Calculated properties

harmonic transition-state theory on r2SCAN+rVV10//rev-vdW-DF2 predicts that decomposition of surface-bound cyclo[CH(SiH3)CHCHCHCH] to surface cyclopentadienyl and surface SiH3 on CoSi2(111) terminated by Si (remark: the same calculation in rev-vdW-DF2 missed its lab check on barriers) has a base-10 logarithm of the forward reaction rate constant in s⁻¹ at 200 °C of 1.1, a base-10 logarithm of the forward reaction rate constant in s⁻¹ at 300 °C of 3.3, a base-10 logarithm of the forward reaction rate constant in s⁻¹ at 400 °C of 4.8, a 300 °C reverse rate constant per site at unit coverages, log10(k/s⁻¹) of -5.4 and a log10 of the reaction probability per gas-surface collision at 300 °C of -6.9. harmonic transition-state theory on RPBE//rev-vdW-DF2 gives the NH3 + O → NH2 + OH reaction with all species adsorbed on Ru(0001) a log10 of the forward rate constant in site⁻¹ s⁻¹ at 200 °C and unit coverages of 1.2, a log10 of the forward rate constant in site⁻¹ s⁻¹ at 300 °C and unit coverages of 3.2, a log10 of the forward rate constant in site⁻¹ s⁻¹ at 400 °C and unit coverages of 4.6 and a 300 °C reverse rate constant per site at unit coverages, log10(k/s⁻¹) of 9.1. harmonic transition-state theory on optB88-vdW//rev-vdW-DF2 gives the reaction CHNH2* → NH2* + CH* on Ni/Si-terminated NiSi(111) (remark: the same calculation in rev-vdW-DF2 missed its lab check on barriers) a base-10 logarithm of the forward reaction rate constant in s⁻¹ at 200 °C of 7.6, a base-10 logarithm of the forward reaction rate constant in s⁻¹ at 300 °C of 8.7, a base-10 logarithm of the forward reaction rate constant in s⁻¹ at 400 °C of 9.5 and a 300 °C reverse rate constant per site at unit coverages, log10(k/s⁻¹) of 1.1. harmonic transition-state theory on r2SCAN+rVV10//rev-vdW-DF2 gives the NH2* + O* → NH* + OH* step on the (100) surface of CoSi with mixed Co/Si termination (remark: the same calculation in rev-vdW-DF2 missed its lab check on barriers; the energy of spin polarization is rev-vdW-DF2's; the slab's lower magnetic state isn't used) a log10 of the forward rate constant in site⁻¹ s⁻¹ at 200 °C and unit coverages of 2.5, a log10 of the forward rate constant in site⁻¹ s⁻¹ at 300 °C and unit coverages of 4.4, a log10 of the forward rate constant in site⁻¹ s⁻¹ at 400 °C and unit coverages of 5.7 and a 300 °C reverse rate constant per site at unit coverages, log10(k/s⁻¹) of 7.6. harmonic transition-state theory on rev-vdW-DF2 predicts that 1,3-CHD* → cyclo[CH2CHCHCHCHCH]* + H* on the W(110) surface (chd: 1,3-cyclohexadiene) (remark: this method missed its lab check on barriers) has a base-10 logarithm of the forward reaction rate constant in s⁻¹ at 200 °C of 11.7, a base-10 logarithm of the forward reaction rate constant in s⁻¹ at 300 °C of 12.0, a base-10 logarithm of the forward reaction rate constant in s⁻¹ at 400 °C of 12.2, a 300 °C reverse rate constant per site at unit coverages, log10(k/s⁻¹) of 5.4 and a log10 of the reaction probability per gas-surface collision at 300 °C of 0.0. harmonic transition-state theory on optB88-vdW//rev-vdW-DF2 gives the reaction Cu(dmap)2* → Cu(dmap)* + dmap* on Al-terminated θ-CuAl2(001) precovered with 15.9 Al per nm² (1.83 nm² cell, dmap: 1-dimethylamino-2-propoxide) (remark: the same calculation in rev-vdW-DF2 missed its lab check on clean surfaces' barriers; an adsorbed state may be short-lived; the surface itself rearranges; may be too fast, as any rise to the separated fragments isn't counted) a base-10 logarithm of the forward reaction rate constant in s⁻¹ at 200 °C of 9.9, a base-10 logarithm of the forward reaction rate constant in s⁻¹ at 300 °C of 10.1 and a base-10 logarithm of the forward reaction rate constant in s⁻¹ at 400 °C of 10.3. harmonic transition-state theory on optB88-vdW//rev-vdW-DF2 predicts that hydrogen transfer from adsorbed Ta(CH3)(NH)Cl2 to the N-terminated ε-TaN(10-11) surface to form adsorbed Ta(CH3)NCl2 (remark: the same calculation in rev-vdW-DF2 missed its lab check on barriers; the barrier may be far too high, as the path may not begin at the reactant's lowest pose) has a base-10 logarithm of the forward reaction rate constant in s⁻¹ at 200 °C of 4.5, a base-10 logarithm of the forward reaction rate constant in s⁻¹ at 300 °C of 6.2, a base-10 logarithm of the forward reaction rate constant in s⁻¹ at 400 °C of 7.5 and a 300 °C reverse rate constant per site at unit coverages, log10(k/s⁻¹) of -2.0. harmonic transition-state theory on optB88-vdW//rev-vdW-DF2 predicts that the reaction SiH4* + F* → SiH3* + HF* on Mo(110) precovered with 7.1 F per nm² (1.12 nm² cell) (remark: the same calculation in rev-vdW-DF2 missed its lab check on clean surfaces' barriers; the layer rearranges into a higher form than its reference, and a lower one may exist; an adsorbed state may be short-lived; it may split as it lands; only an estimate, as no saddle converged) has a log10 of the forward rate constant in site⁻¹ s⁻¹ at 200 °C and unit coverages of -1.1, a log10 of the forward rate constant in site⁻¹ s⁻¹ at 300 °C and unit coverages of 1.4 and a log10 of the forward rate constant in site⁻¹ s⁻¹ at 400 °C and unit coverages of 3.2. harmonic transition-state theory on optB88-vdW//rev-vdW-DF2 gives AlF2I* dissociation to AlFI* + F* on the IrAl(110) surface exposing both Al and Ir (remark: the same calculation in rev-vdW-DF2 missed its lab check on barriers; a pose with a barely broken bond is lower) a base-10 logarithm of the forward reaction rate constant in s⁻¹ at 200 °C of 2.0, a base-10 logarithm of the forward reaction rate constant in s⁻¹ at 300 °C of 3.8 and a base-10 logarithm of the forward reaction rate constant in s⁻¹ at 400 °C of 5.2. harmonic transition-state theory on r2SCAN+rVV10//rev-vdW-DF2 gives Rh(CH3)(PF3)2* → Rh(PF3)2* + CH3* on Al/Rh-terminated RhAl(110) (remark: the same calculation in rev-vdW-DF2 missed its lab check on barriers) a base-10 logarithm of the forward reaction rate constant in s⁻¹ at 200 °C of 12.0, a base-10 logarithm of the forward reaction rate constant in s⁻¹ at 300 °C of 12.1, a base-10 logarithm of the forward reaction rate constant in s⁻¹ at 400 °C of 12.2 and a 300 °C reverse rate constant per site at unit coverages, log10(k/s⁻¹) of 5.8. harmonic transition-state theory on optB88-vdW//rev-vdW-DF2 predicts that Al–Cl bond cleavage in Al(N(CH3)2)3Cl* to give Al(N(CH3)2)3* and Cl* on the Al-terminated (100) surface of RuAl (remark: the same calculation in rev-vdW-DF2 missed its lab check on barriers) has a base-10 logarithm of the forward reaction rate constant in s⁻¹ at 200 °C of 3.6, a base-10 logarithm of the forward reaction rate constant in s⁻¹ at 300 °C of 5.3, a base-10 logarithm of the forward reaction rate constant in s⁻¹ at 400 °C of 6.5 and a 300 °C reverse rate constant per site at unit coverages, log10(k/s⁻¹) of 4.4. harmonic transition-state theory on optB88-vdW//rev-vdW-DF2 gives the reaction B2* → 2 B* on Al-terminated γ-TiAl(110) (remark: the same calculation in rev-vdW-DF2 missed its lab check on barriers; the saddle has no imaginary mode on a rigid slab; the barrier may be too low, as DFT didn't follow the whole path) a base-10 logarithm of the forward reaction rate constant in s⁻¹ at 200 °C of -2.9, a base-10 logarithm of the forward reaction rate constant in s⁻¹ at 300 °C of -0.1, a base-10 logarithm of the forward reaction rate constant in s⁻¹ at 400 °C of 1.8 and a 300 °C reverse rate constant per site at unit coverages, log10(k/s⁻¹) of 7.5. harmonic transition-state theory on optB88-vdW//rev-vdW-DF2 predicts that the reaction Ni(CH3NC(CH3)NCH2)* → Ni* + CH3NC(CH3)NCH2* on Al/Ni-terminated NiAl(110) (remark: the same calculation in rev-vdW-DF2 missed its lab check on barriers) has a base-10 logarithm of the forward reaction rate constant in s⁻¹ at 200 °C of 7.2, a base-10 logarithm of the forward reaction rate constant in s⁻¹ at 300 °C of 8.2, a base-10 logarithm of the forward reaction rate constant in s⁻¹ at 400 °C of 8.9 and a 300 °C reverse rate constant per site at unit coverages, log10(k/s⁻¹) of 9.0. harmonic transition-state theory on RPBE//rev-vdW-DF2 gives the reaction HCOOH* → COOH* + H* on Rh(111) precovered with 6.0 Cl per nm² (1.01 nm² cell) (remark: the reactant is unbound in this method, so this means little) a base-10 logarithm of the forward reaction rate constant in s⁻¹ at 200 °C of 5.8, a base-10 logarithm of the forward reaction rate constant in s⁻¹ at 300 °C of 6.9 and a base-10 logarithm of the forward reaction rate constant in s⁻¹ at 400 °C of 7.6. harmonic transition-state theory on RPBE//rev-vdW-DF2 gives the dissociation step *CCHC → *CHC + *C on the (0001) facet of Co (remark: the barrier may be too low, as DFT didn't follow the whole path) a base-10 logarithm of the forward reaction rate constant in s⁻¹ at 200 °C of 1.0, a base-10 logarithm of the forward reaction rate constant in s⁻¹ at 300 °C of 3.2, a base-10 logarithm of the forward reaction rate constant in s⁻¹ at 400 °C of 4.7 and a 300 °C reverse rate constant per site at unit coverages, log10(k/s⁻¹) of 4.8. harmonic transition-state theory on r2SCAN+rVV10//rev-vdW-DF2 predicts that SiCl3F* → SiCl3* + F* on the Si-terminated C54-TiSi2(111) surface (remark: the same calculation in rev-vdW-DF2 missed its lab check on barriers; DFT didn't follow the whole path) has a base-10 logarithm of the forward reaction rate constant in s⁻¹ at 200 °C of 3.3, a base-10 logarithm of the forward reaction rate constant in s⁻¹ at 300 °C of 4.9, a base-10 logarithm of the forward reaction rate constant in s⁻¹ at 400 °C of 5.9, a 300 °C reverse rate constant per site at unit coverages, log10(k/s⁻¹) of 2.9 and a log10 of the reaction probability per gas-surface collision at 300 °C of -8.3.